First-principles data

crystal & space group & case & functional & remark & result \\
\hline
non-crystalline SiO$_2$ with 4.1 surface OH groups per square nanometer & - & reaction [C4H11O2Si]* + Ru(tmm)(CO)3 → [C4H11O2Si]Ru(tmm)(CO)2* + CO (Ru(tmm)(CO)3 = tricarbonyl(trimethylenemethane)ruthenium) at a full inhibitor layer of butyltrihydroxysilane (bound by Si(nBu)(OH)3 + H* → SiC4H11O2* + H2O; 2.8 per nm²), 1.45 nm² cell, gas at 10 Pa & transition-state theory on rev-vdW-DF2//r²SCAN+rVV10 & not checked against measurements; an unconfirmed saddle; one patch of a glass that a learned potential made; the separated products may be too high; the slab has a lower form; with estimated vibrations & log10(net TOF / s⁻¹) at 150 °C, without competing reactions -14.9; log10(net TOF / s⁻¹) at 250 °C, without competing reactions -12.4; log10(net TOF / s⁻¹) at 350 °C, without competing reactions -10.7 \\
P21/c monoclinic phase of ZrO$_2$ with La dopants on 6.25% of cation sites and Ta co-dopants on 6.25% & - & clamped to the polar phase's (001) plane at +2% biaxial strain, in its own lowest orientation, one quasi-random Zr28La2Ta2O64 cell & DFT-LDA & not checked against measurements & minimum pseudocubic lattice parameter 5.136 Å; middle pseudocubic lattice parameter 5.153 Å; long-axis lattice parameter of the pseudocubic cell 5.335 Å \\
zinc-blende GaAs & F-43m & Ti on Ga's site, net spin 0 μB at charge +1 and 1 μB at charge 0 & r²SCAN + one-dimensional multiphonon theory with HSE06 coupling & other routes probably dominate; such values missed their lab check badly, and real capture can be far faster & direct NMP electron capture cross section, 300 K, charge state +1 1.1e-24 cm²; direct NMP hole capture cross section, 300 K, charge state 0 2.4e-21 cm² \\
Si (Fd-3m) with In on 0.463% of the Si sites (2.3×10²⁰ cm⁻³) & - & periodic array of neutral dopants, at the undoped r2SCAN lattice, no spin-orbit coupling & TASK on r²SCAN geometries & the same calculation in HSE06 missed its lab check & theoretical doping-induced change in the separation of the host-like conduction and valence band edges -0.073 eV \\
gaseous RuCl2Br2⁻ & - & quartet, anion of: dibromodichlororuthenium & ωB97X-D3(BJ) & - & Ru–Cl interatomic distance (central atom to ligand) 2.278 Å; Ru–Br interatomic distance (central atom to ligand) 2.421 Å; θ(Br–Ru–Br) 90 degrees; min ∠Br-Ru-Cl 90 degrees; maximum bond angle θ(Br-Ru-Cl) 176 degrees; θ(Cl–Ru–Cl) 90 degrees \\
Mo & Im-3m & F migration by the interstitial mechanism, path: the lowest for long-range travel & r2SCAN meta-GGA & the same calculation in PBEsol missed its lab check & migration volume (positive if pressure raises the barrier) 0.1 Å3; biaxial strain sensitivity of the activation energy for migration, (110) plane, tension positive, signed minimum over orientations -130 meV/%; maximum ∂E$_m$/∂ε$_{biax}$ over orientations, (110) plane, tensile strain positive 29 meV/%; minimum strain derivative of the migration barrier over orientations, uniaxial stress along [100] (tensile strain positive) -81 meV/%; largest (most positive) strain coefficient of the migration energy among orientations, under uniaxial tension along [100] 39 meV/% \\
Pd at the coincidence interface of Cu(111) with β-Si3N4(0001) & - & one solute atom per 0.50 nm², matched at 9:1 surface cells, rotated by 0°, Si3N4 strained by -0.3% and -0.3% & RPBE & the same calculation in r2SCAN missed its lab check; an idealized interface, with no sites tried inside the Si3N4; the conductor would break within itself first; the fracture surfaces are metastable; includes a transfer of charge that parted faces wouldn't have & Rice-Wang embrittlement energy per solute atom, signed negative for embrittlers and positive for cohesion enhancers, solute ending up on the Si$_3$N$_4$ fracture surface 0.76 eV \\
Al(CH$_2$CHCH$_2$)(C$_2$H$_5$)$_2$ on the Al/Co-terminated (110) surface of CoAl & - & - & detailed balance with unit sticking on optB88-vdW//rev-vdW-DF2 & the same calculation in rev-vdW-DF2 missed its lab check on binding energies; a bond is so stretched that an adsorbate may be little more than its pieces & log10 of the rate constant for desorption in s⁻¹ at 200 °C -10.6; log10 of the rate constant for desorption in s⁻¹ at 300 °C -5.6; log10 of the rate constant for desorption in s⁻¹ at 400 °C -2.1 \\